DFT results

LAK on r2SCAN geometries run on amorphous In-Ga oxide (In:Ga = 2:1), In atom (bonded to 6 O; 2.66 Å from the defect) at interstitial H (charge +1; as a hydroxyl; nearest metals Ga at 2.2 Å, Ga at 2.5 Å, In at 2.7 Å, In at 2.8 Å and Ga at 2.8 Å) (remark: such values missed their lab check, which had only other elements; a learned potential made the glass) finished: ¹¹⁵In C_Q = 217 MHz
LAK on r2SCAN geometries run on amorphous indium-zinc oxide (2:1 In:Zn), In atom (bonded to 5 O; 3.22 Å from the defect) at an O vacancy holding two H (charge +2; as one H on metal and a hydroxyl; the missing O was bonded to 3 In and 1 Zn; nearest metals In at 2.1 Å, In at 2.1 Å, In at 2.6 Å, Zn at 2.9 Å and In at 3.2 Å) (remark: such values missed their lab check, which had only other elements; a learned potential made the glass; the sign means little, as η is near 1) finished: ¹¹⁵In C_Q = 156 MHz
HSE06 on r2SCAN geometries run on amorphous In-Ga-Zn oxide (In:Ga:Zn = 2:3:1), In atom (bonded to 6 O; 2.62 Å from the defect) at interstitial H (charge -1; as a hydroxyl; nearest metals In at 2.6 Å, In at 2.7 Å, In at 2.7 Å, In at 2.8 Å and In at 2.9 Å) (remark: such values missed their lab check, which had only other elements; a learned potential made the glass; it may ionize in a larger cell; metals trap two of the electrons, and in HSE06 such forms are almost never as stable as charge +1; includes a lasting rearrangement of the glass) finished: ¹¹⁵In C_Q = 157 MHz
r2SCAN run on amorphous oxide with a metal composition of In:Ga:Zn = 3:1:2, In atom (with a share of the trapped electrons; neighbours O at 2.13, 2.17, 2.23 and 2.39 Å; nearest metal Zn at 3.05 Å; 1.87 Å from the defect) at an O vacancy (charge 0; the missing O was bonded to 3 In; nearest metals In at 1.9 Å, In at 1.9 Å, In at 2.3 Å, Zn at 3.5 Å and Zn at 3.5 Å) (remark: such values missed their lab check, which had only other elements; a learned potential made the glass) finished: ¹¹⁵In C_Q = -143 MHz, EFG asymmetry parameter η = 0.23
r2SCAN run on amorphous oxide with a metal composition of In:Ga:Zn = 2:1:1, In atom (bonded to 5 O; 3.95 Å from the defect) at an O vacancy (charge +2; the missing O was bonded to 2 Ga and 1 Zn; nearest metals Ga at 1.8 Å, Zn at 1.9 Å, Ga at 2.7 Å, Ga at 2.7 Å and Ga at 3.4 Å) (remark: such values missed their lab check, which had only other elements; a learned potential made the glass) finished: ¹¹⁵In C_Q = -309 MHz, EFG asymmetry parameter η = 0.86
r2SCAN run on amorphous In-Ga-Zn oxide (In:Ga:Zn = 3:1:1), In atom (bonded to 5 O; 3.52 Å from the defect) at an O vacancy (charge 0; the missing O was bonded to 2 In and 1 Ga; nearest metals In at 1.6 Å, Ga at 1.7 Å, In at 2.2 Å, In at 3.1 Å and Zn at 3.5 Å) (remark: such values missed their lab check, which had only other elements; a learned potential made the glass) finished: ¹¹⁵In C_Q = -232 MHz, EFG asymmetry parameter η = 0.38
HSE06 on r2SCAN geometries run on amorphous indium-zinc oxide (5:1 In:Zn), In atom (with a share of the trapped electrons; neighbours O at 2.10, 2.17 and 2.24 Å; nearest metal In at 2.78 Å; 3.39 Å from the defect) at an O vacancy holding one H (charge -1; as H on metal; the missing O was bonded to 3 In; nearest metals In at 1.9 Å, In at 2.0 Å, In at 3.4 Å, In at 3.5 Å and Zn at 3.5 Å) (remark: such values missed their lab check, which had only other elements; a learned potential made the glass; it may ionize in a larger cell; metals trap two of the electrons, and in HSE06 such forms are almost never as stable as charge +1; the sign means little, as η is near 1) finished: ¹¹⁵In C_Q = -440 MHz, EFG asymmetry parameter η = 0.95
r2SCAN run on amorphous indium-zinc oxide (1:3 In:Zn), In atom (bonded to 5 O; to 6 O without the defect; 2.51 Å from the defect) at an O vacancy (charge +2; the missing O was bonded to 2 In and 2 Zn; nearest metals Zn at 2.1 Å, Zn at 2.5 Å, In at 2.5 Å, Zn at 2.9 Å and In at 2.9 Å) (remark: such values missed their lab check, which had only other elements; a learned potential made the glass; includes a lasting rearrangement of the glass) finished: ¹¹⁵In C_Q = -220 MHz, EFG asymmetry parameter η = 0.89